Computed values

[ωB97M-V/SMD//B3LYP-D4 with no outer waters] [CeF(H2O)7]2+ in water, distorted dodecahedral, doublet: Ce–F Wiberg BO = 0.75, lowest Ce–OH2 Wiberg bond index = 0.24, highest Wiberg bond index (WBI) between Ce and a coordinated water molecule = 0.30